DFT results

According to HSE06 on r2SCAN geometries, a Zn atom (bonded to 4 O; 2.85 Å from the defect) at an O vacancy holding two H (charge 0; as two H on metals; the missing O was bonded to 4 Zn; nearest metals Zn at 2.0 Å, Zn at 2.1 Å, Zn at 2.4 Å, Zn at 2.8 Å and Zn at 2.9 Å) in amorphous gallium zinc oxide with an atomic Ga:Zn ratio of 1:5 (remark: such values missed their lab check; a learned potential made the glass; includes a lasting rearrangement of the glass) has a quadrupole coupling C_Q of ⁶⁷Zn of -22.2 MHz.

According to r2SCAN with semicore states, a Zn atom (bonded to 4 O at 1.94 to 2.09 Å) in amorphous 1:3:6 indium-gallium-zinc oxide (melt-quench model no. 6, without defects) (remark: such values missed their lab check; a learned potential made the glass) has a quadrupole coupling C_Q of ⁶⁷Zn of 21.8 MHz.

According to r2SCAN meta-GGA, a Zn atom (bonded to 4 O; 3.30 Å from the defect) at an O vacancy holding one H (charge +1; as H on metal; the missing O was bonded to 2 Ga and 1 Zn; nearest metals Ga at 2.1 Å, Zn at 2.3 Å, Ga at 2.4 Å, Ga at 3.0 Å and Zn at 3.2 Å) in amorphous gallium zinc oxide with an atomic Ga:Zn ratio of 1:2 (remark: such values missed their lab check; a learned potential made the glass; includes a lasting rearrangement of the glass; the sign means little, as η is near 1) has a quadrupole coupling C_Q of ⁶⁷Zn of 18.0 MHz and a field-gradient asymmetry η of 0.96.

At the LAK on r2SCAN geometries level, a Zn atom (bonded to 4 O; 2.69 Å from the defect) at interstitial H (charge +1; as a hydroxyl; nearest metals In at 2.6 Å, In at 2.6 Å, Zn at 2.7 Å, Zn at 2.7 Å and In at 3.0 Å) in amorphous 5:1:6 indium-gallium-zinc oxide (remark: such values missed their lab check; a learned potential made the glass; the sign means little, as η is near 1) shows a quadrupole coupling C_Q of ⁶⁷Zn of 12.8 MHz.

According to HSE06 on r2SCAN geometries, a Zn atom (bonded to 4 O; 2.87 Å from the defect) at an O vacancy holding one H (charge -1; as H on metal; the missing O was bonded to 2 Ga and 1 Zn; nearest metals Ga at 1.9 Å, Zn at 2.1 Å, Ga at 2.6 Å, Zn at 3.0 Å and Zn at 3.1 Å) in amorphous Ga-Zn oxide (Ga:Zn = 1:1) (remark: such values missed their lab check; a learned potential made the glass; metals trap two of the electrons) has a quadrupole coupling C_Q of ⁶⁷Zn of -18.5 MHz.

At the r2SCAN meta-GGA level, a Zn atom (bonded to 3 O; 3.88 Å from the defect) at interstitial H (charge -1; as H on metal; nearest metals Ga at 1.6 Å, Zn at 1.9 Å, Zn at 3.1 Å, In at 3.2 Å and In at 3.3 Å) in amorphous In-Ga-Zn oxide (In:Ga:Zn = 2:1:3) (remark: such values missed their lab check; a learned potential made the glass; usually not the lowest form at this charge; includes a lasting rearrangement of the glass) shows a quadrupole coupling C_Q of ⁶⁷Zn of 50.8 MHz and a field-gradient asymmetry η of 0.07.

According to HSE06 on r2SCAN geometries, a Zn atom (neighbours O at 1.95, 1.97, 2.01 and 2.02 Å; nearest metal Zn at 3.01 Å; 2.14 Å from the defect) at an O vacancy (charge +2; the missing O was bonded to 1 In and 2 Zn; nearest metals Zn at 2.0 Å, Zn at 2.1 Å, In at 2.3 Å, Zn at 3.2 Å and In at 3.6 Å) in amorphous In-Zn oxide (In:Zn = 5:1) (remark: such values missed their lab check; a learned potential made the glass) has a quadrupole coupling C_Q of ⁶⁷Zn of 33.6 MHz and a field-gradient asymmetry η of 0.49.

At the r2SCAN with semicore states level, a Zn atom (bonded to 4 O at 1.87 to 2.26 Å) in amorphous 1:4:1 indium-gallium-zinc oxide (melt-quench model no. 4, without defects) (remark: such values missed their lab check; a learned potential made the glass) shows a quadrupole coupling C_Q of ⁶⁷Zn of -40.6 MHz.

According to HSE06 on r2SCAN geometries, a Zn atom (bonded to 4 O; 2.43 Å from the defect) at interstitial H (charge +1; as a hydroxyl; nearest metals Zn at 2.4 Å, In at 2.6 Å, In at 2.8 Å, In at 2.9 Å and In at 3.0 Å) in amorphous indium zinc oxide with an atomic In:Zn ratio of 2:1 (remark: such values missed their lab check; a learned potential made the glass; the structure isn't a minimum in HSE06) has a quadrupole coupling C_Q of ⁶⁷Zn of -19.0 MHz.

According to HSE06 on r2SCAN geometries, a Zn atom (bonded to 4 O; 2.98 Å from the defect) at an O vacancy with two H 4.3 Å away (charge 0; as two H on metals; the missing O was bonded to 4 In; the metals nearest to the vacant site are In at 2.2 Å, In at 2.7 Å, In at 2.7 Å, In at 2.9 Å and Zn at 3.0 Å) in amorphous indium zinc oxide with an atomic In:Zn ratio of 1:2 (remark: such values missed their lab check; a learned potential made the glass; includes a lasting rearrangement of the glass) has a quadrupole coupling C_Q of ⁶⁷Zn of 18.9 MHz.

At the r2SCAN with semicore states level, a Zn atom (bonded to 4 O at 1.91 to 2.03 Å) in amorphous gallium zinc oxide with an atomic Ga:Zn ratio of 5:1 (melt-quench model no. 3, without defects) (remark: such values missed their lab check; a learned potential made the glass) shows a quadrupole coupling C_Q of ⁶⁷Zn of -17.4 MHz.

According to HSE06 on r2SCAN geometries, a Zn atom (bonded to 4 O; 3.39 Å from the defect) at an O vacancy holding one H (charge -1; as H on metal; the missing O was bonded to 2 In and 1 Zn; nearest metals Zn at 1.9 Å, In at 2.1 Å, In at 2.2 Å, Zn at 2.6 Å and Zn at 2.9 Å) in amorphous indium zinc oxide with an atomic In:Zn ratio of 1:3 (remark: such values missed their lab check; a learned potential made the glass; it may ionize in a larger cell; metals trap two of the electrons, and in HSE06 such forms are almost never as stable as charge +1) has a quadrupole coupling C_Q of ⁶⁷Zn of 11.1 MHz.

At the HSE06 on r2SCAN geometries level, a Zn atom (bonded to 5 O; 3.76 Å from the defect) at an O vacancy with one H 3.0 Å away (charge -1; as H on metal; the missing O was bonded to 1 Ga and 2 Zn; the metals nearest to the vacant site are Ga at 1.6 Å, Zn at 1.7 Å, Zn at 2.0 Å, Zn at 3.0 Å and Zn at 3.2 Å) in amorphous 5:1:3 indium-gallium-zinc oxide (remark: such values missed their lab check; a learned potential made the glass; it may ionize in a larger cell; metals trap two of the electrons, and in HSE06 such forms are almost never as stable as charge +1) shows a quadrupole coupling C_Q of ⁶⁷Zn of 19.3 MHz.

According to HSE06 on r2SCAN geometries, a Zn atom (bonded to 3 O and 1 H; to 4 O without the defect; 1.71 Å from the defect) at an O vacancy holding one H (charge +1; as H on metal; the missing O was bonded to 2 Ga and 1 Zn; nearest metals Ga at 1.7 Å, Zn at 1.8 Å, Ga at 3.0 Å, Zn at 3.3 Å and Ga at 3.5 Å) in amorphous gallium zinc oxide with an atomic Ga:Zn ratio of 2:1 (remark: such values missed their lab check; a learned potential made the glass) has a quadrupole coupling C_Q of ⁶⁷Zn of 14.1 MHz.

According to LAK on r2SCAN geometries, a Zn atom (bonded to 4 O; 3.10 Å from the defect) at an O vacancy holding one H (charge -1; as H on metal; the missing O was bonded to 2 In and 1 Zn; nearest metals In at 1.7 Å, Zn at 1.8 Å, In at 2.6 Å, Zn at 2.8 Å and In at 3.0 Å) in amorphous indium zinc oxide with an atomic In:Zn ratio of 1:5 (remark: such values missed their lab check; a learned potential made the glass; it may ionize in a larger cell; metals trap two of the electrons, and in HSE06 such forms are almost never as stable as charge +1) has a quadrupole coupling C_Q of ⁶⁷Zn of 35.3 MHz.

At the LAK on r2SCAN geometries level, a Zn atom (bonded to 5 O; 2.54 Å from the defect) at interstitial H (charge +1; as a hydroxyl; nearest metals Zn at 2.5 Å, Zn at 2.5 Å, Zn at 2.5 Å, In at 2.7 Å and In at 2.8 Å) in amorphous indium zinc oxide with an atomic In:Zn ratio of 1:1 (remark: such values missed their lab check; a learned potential made the glass; includes a lasting rearrangement of the glass) shows a quadrupole coupling C_Q of ⁶⁷Zn of -22.3 MHz.

According to r2SCAN meta-GGA, a Zn atom (bonded to 5 O; 2.59 Å from the defect) at an O vacancy holding two H (charge +2; as one H on metal and a hydroxyl; the missing O was bonded to 2 In and 2 Zn; nearest metals In at 1.9 Å, Zn at 2.1 Å, Zn at 2.2 Å, Ga at 3.1 Å and In at 3.2 Å) in amorphous 1:1:4 indium-gallium-zinc oxide (remark: such values missed their lab check; a learned potential made the glass) has a quadrupole coupling C_Q of ⁶⁷Zn of 17.6 MHz and a field-gradient asymmetry η of 0.54.

At the r2SCAN with semicore states level, a Zn atom (bonded to 4 O at 1.89 to 2.08 Å) in amorphous In-Ga-Zn oxide (In:Ga:Zn = 1:1:2) (defect-free, quenched sample 8) (remark: such values missed their lab check; a learned potential made the glass) shows a quadrupole coupling C_Q of ⁶⁷Zn of 21.9 MHz.

According to r2SCAN meta-GGA, a Zn atom (bonded to 4 O; 2.89 Å from the defect) at an O vacancy with one H 2.2 Å away (charge -1; as H on metal; the missing O was bonded to 1 In, 1 Ga and 2 Zn; the metals nearest to the vacant site are Ga at 1.7 Å, Zn at 1.8 Å, Zn at 2.3 Å, In at 2.4 Å and Zn at 2.9 Å) in a-InGaZnO4 obtained at a quenching rate of 3 K ps⁻¹ (remark: such values missed their lab check; a learned potential made the glass; metals trap two of the electrons, and in HSE06 such forms are almost never as stable as charge +1) has a quadrupole coupling C_Q of ⁶⁷Zn of -20.7 MHz and a field-gradient asymmetry η of 0.20.